Simulation summary

Within r2SCAN+rVV10, K<sub>2</sub>MnSb<sub>2</sub>Se<sub>6</sub> [C2/m, No. 12] is found to have a V<sub>zz</sub>(K) of -2.13 ×10²¹ V/m², an EFG asymmetry parameter η at the K site of 0.38, a magnitude of e²qQ/h at the K site of 3.10 MHz, a highest pure quadrupole resonance frequency of potassium of 1.59 MHz, a V<sub>zz</sub>(Mn) of 2.34 ×10²¹ V/m² and an EFG asymmetry parameter η at the Mn site of 0.17.
Cr(Se<sub>2</sub>O<sub>5</sub>)(SeO<sub>4</sub>) [Cc, No. 9] was studied in r²SCAN, where its V<sub>zz</sub>(Cr) equals 6.90 ×10²¹ V/m², its EFG asymmetry parameter η at the Cr site equals 0.99, its magnitude of e²qQ/h at the Cr site equals 25.0 MHz and its highest pure quadrupole resonance frequency of chromium equals 14.4 MHz.